Formula & System & Method & Remark & ⁶⁷Zn quadrupole coupling constant (C_Q) [MHz] & EFG tensor asymmetry \\
\hline
amorphous InGaZnO4 of low density (4.75 g/cm³) & Zn atom (bonded to 4 O; 3.55 Å from the defect) at interstitial H (charge +1; as a hydroxyl; nearest metals Zn at 2.4 Å, In at 2.5 Å, Zn at 2.8 Å, Zn at 2.9 Å and Ga at 3.2 Å) & r²SCAN & such values missed their lab check; a learned potential made the glass; includes a lasting rearrangement of the glass & 37.4 & 0.38 \\